First-principles data

Calculations on a single Mo adatom on one layer of pseudomorphic Pd on Cu(111) with r²SCAN+rVV10 (remark: a lower site may have been missed; the adatom is metastable, as it's lower once it enters or rearranges the surface; the adatom is partly embedded, or the surface buckles under it; functionals disagree on its spin; the added element's arrangement is assumed) yield a d_min(adatom–Pd) at the lowest-energy adsorption site of 2.53 Å, an elevation above the unadsorbed surface's outermost atom at the energetically lowest site of 2.28 Å, a Bader partial charge at the energetically preferred site of 0.69 e and an absolute Hirshfeld spin moment of the adatom at its most stable site of 3.32 Bohr magnetons.

Calculations on Pd/Pd(111), single adatom with PBEsol yield a shortest interatomic distance to Pd at the top of the lowest hopping barrier of 2.49 Å, a height above the topmost atom of the clean surface at the saddle point of the lowest-barrier hop of 1.92 Å, a net Bader charge at the saddle point of the lowest-energy hopping path of 0.04 e and a magnitude of the adatom's Hirshfeld magnetic moment (spin only) at the easiest hop's transition state of 0.00 Bohr magnetons.